{"compound": "ferroelectric orthorhombic hafnium oxide", "system": "nearest-neighbor Sc(Hf)–Ti(Hf) pair, charge 0, spin 1/2, about C1 symmetry, nucleus: O with 3 Hf at 2.02 to 2.20 Å, 2.59 Å from the atom with the most spin", "method": "PBEsol on HSE06 geometries", "remark": "a lower, rearranged state exists; the electron may be partly the host's own", "isotropic hyperfine parameter a for ¹⁷O [MHz]": -8.40, "anisotropic ¹⁷O hyperfine coupling constant b (A∥ = a + 2b) [MHz]": -16.9, "¹⁷O CQ [MHz]": 1.78, "∫(ρ↑ − ρ↓) dV over the atom's Voronoi cell [electrons]": 0.107}